Simulation summary

r²SCAN run on CdSn5O6, sheet (remark: doubtful) finished: electron affinity = 3.2 eV